TiN(100) with Sb in place of one Ti atom 4.2 Å below the surface | rev-vdW-DF2 | height of Sb above the clean surface's top atoms: -4.25 Å | displacement of Sb from the lattice site: 0.00 Å | distance from Sb to the nearest N: 2.15 Å | Bader charge of Sb: 1.92 e | largest displacement of a host atom: 0.14 Å